Computed values

DD-PBE0 on HSE06 geometries run on w-AlN, defect pair of a substitutional zirconium impurity at the aluminum site and a substitutional scandium impurity at the aluminum site (ZrAl–ScAl), charge 0, spin 1/2, about C1 symmetry, nucleus: Zr with 4 N at 2.04 to 2.12 Å, part of the defect and with the most spin (remark: hardly checked against measurements for such a metal; the orbital term is left out, and may be large; the isotropic part lacks core polarization) finished: axial ⁹¹Zr hyperfine coupling b (A∥ = a + 2b) = -26.4 MHz
HSE06 ΔSCF on r²SCAN+rVV10 geometries run on HfO₂ (amorphous, 6.7 surface F per nm²), surface Hf atom (bonded to 5 O and F, and to F of the adsorbate; 3.1 Å below the adsorbate-free surface's top heavy atom) beside intact adsorbed BF3, coverage 0.84 per nm² (remark: its lab check passed, but had no case like this; one small patch, and a learned potential made the glass; the surface is metastable, as it has a lower form; its calibration, in a metal, may not carry over; less sure for a transition metal in a compound) finished: core-level Hf 4f7/2 binding energy (from the vacuum level of the adsorbate-free surface, calibrated to one measured line) = 22.83 eV